* Be24Mg6S5Se25 (#6): r2SCAN+rVV10 shear modulus 56 GPa
* HMo3O8Sc (#186): r2SCAN+U shear modulus 72 GPa, Young's modulus of elasticity 186 GPa
* Cs2NaNi3RhTe6 (#166): DFT-r2SCAN shear modulus 17 GPa, Young's modulus of elasticity 44 GPa
* GeHfO8Ti2 (#5): DFT-r2SCAN shear modulus 64 GPa, Young's modulus of elasticity 173 GPa
* BiMg2O6Sb (#146): DFT-r2SCAN shear modulus 69 GPa, Young's modulus of elasticity 176 GPa
* O4TaTi (#35): DFT-r2SCAN shear modulus 100 GPa, Young's modulus of elasticity 260 GPa
* HfTi3N5 (C2/m): DFT-r2SCAN shear modulus 165 GPa, Young's modulus of elasticity 409 GPa
* AlBiScTe3 (#164): r2SCAN+D4 shear modulus 13 GPa, Young's modulus of elasticity 32 GPa